First-principles data

compound	space group	system	functional	remark	perpendicular strain ε_⊥ along the (0001) normal [%]
ordered Si0.5Ge0.5	P-3m1	-2.4% (0001) biaxial strain	PBEsol	-	0.894
Au3CuSn4	P-3m1	+2% (0001) biaxial strain	PBE	-	-1.138
Al2Ga3InN6	R3	-1.5% (0001) biaxial strain	PBEsol	-	0.847
MoSSe	P-6m2	+1% biaxial strain in the (0001) plane	PBE+D3(BJ)	-	-0.359
α-Li3N	-	+1% (0001) biaxial strain	PBEsol	-	-0.094
Se	P3_121	+2% (0001) biaxial strain	PBE+D3(BJ)	-	-1.038
MoW2O9	P-3m1	+3% (0001) biaxial strain	PBE	-	-3.391
Ga5AlN6	P31m	+0.75% biaxial strain in the (0001) plane	PBE	-	-0.342
Bi2Mg2Yb	P-3m1	+1.2% (0001) biaxial strain	PBE	-	-0.629
ordered Al0.5Ga1.5O3	R3	+1% (0001) biaxial strain	PBE	-	-0.633
Zn7S4Se3	R3m	-2.4% (0001) biaxial strain	PBEsol	-	1.628
Al2Cu3Ni2	R3m	-2% (0001) biaxial strain	PBEsol	doubtful	1.337
Mo6SbS8	R-3	+1.5% (0001) biaxial strain	r²SCAN	-	-0.689
ordered Sc0.5In0.5N	R-3m	+1.6% (0001) biaxial strain	PBEsol	-	-0.900
Mo4SSeTe6	P3m1	-0.8% (0001) biaxial strain	r2SCAN+rVV10	-	0.398
TaWS2Se2	P3m1	+0.5% biaxial strain in the (0001) plane	r2SCAN+D3(BJ)	-	-0.131
NbTa2N3	P-6	+1% (0001) biaxial strain	PBEsol	-	-0.452
Ta2Nb2WC5	R-3m	+1% biaxial strain in the (0001) plane	PBEsol	-	-0.813
4H-SiC	-	+1.5% (0001) biaxial strain	PBE	-	-0.273
HgCd3S2Se2	P3m1	+1% biaxial strain in the (0001) plane	r²SCAN	-	-0.912
HfZrCN	R3m	+2% biaxial strain in the (0001) plane	PBE	-	-1.203
GeSi5N8	R-3m	+0.8% biaxial strain in the (0001) plane	PBE	-	-0.184
Mg5In	P-62m	+1.6% biaxial strain in the (0001) plane	PBE	-	-1.307
WMo3S4Se4	P3m1	-2% biaxial strain in the (0001) plane	r2SCAN+D3(BJ)	-	0.834